According to r2SCAN+U, CoPa2SnO8 (Cmmm) has a mean Bader charge (Co) of 1.45 e, a mean Bader charge (Pa) of 3.00 e, a mean Bader charge (Sn) of 2.59 e and a mean Bader charge (O) of -1.25 e. According to r2SCAN, Y3NiIn3Si2 (P-62m) has an electrons per atom (filled shells, Y 4d) of 2.2, a band centre from the Fermi level (filled shells, Y 4d) of -2.59 eV, an electrons per atom (filled shells, Ni 3d) of 8.9, a band centre from the Fermi level (filled shells, Ni 3d) of -2.06 eV, an electrons per atom (filled shells, In 5s) of 1.0 and a band centre from the Fermi level (filled shells, In 5s) of -6.55 eV.